Simulation summary

formation of SiHCl2SiHCl2 from SiH2Cl2 and SiCl2 via gas-phase insertion / PBE0-D3(BJ)//ωB97X-D3(BJ) / reaction enthalpy at 298 K -148.7 kJ/mol